Calculated properties

SevenNet-l3i5 (machine-learned potential) gives trigonal Cr2O (P-3m1) (at the lattice parameters of V2O) (remark: doubtful: it relaxed to a cell whose proportions differ from the given one's by over 8%; without LO-TO splitting) a highest-frequency Γ mode without LO–TO splitting of 332 cm-1.
HSE predicts that orthorhombic CuCd3 (Pmm2) (remark: without LO-TO splitting) has a highest-frequency Γ mode without LO–TO splitting of 161 cm-1.
HSE gives C15 Co2Nb (Fd-3m) (remark: without LO-TO splitting) a highest-frequency Γ mode without LO–TO splitting of 386 cm-1.
r²SCAN predicts that Co2C (Pnnm) (remark: without LO-TO splitting) has a highest-frequency Γ mode without LO–TO splitting of 686 cm-1.